DFT results

compound  space group  theory  result
tetragonal SnCu$_4$La$_2$Ge$_3$  No. 115  DFT (r2SCAN)  absorption of a small sphere in water (400 to 700 nm) 15 μm²/μm³; absorption of a small sphere in water (700 to 1350 nm) 7.3 μm²/μm³
orthorhombic Pt$_2$RuLa$_4$  No. 55  DFT (r2SCAN)  wavelength (dip in reflectance) 440 nm; reflectance (dip in reflectance) 41 %
tetragonal IrNiSb  No. 129  DFT (r2SCAN)  states at Fermi level with spin-orbit coupling 0.13 per eV per atom
K2LaBiTe4  P2/m  hybrid DFT (HSE06)  calculated least direct gap 2.23 eV; calculated band gap with spin-orbit coupling 1.40 eV; calculated least direct gap with spin-orbit coupling 1.56 eV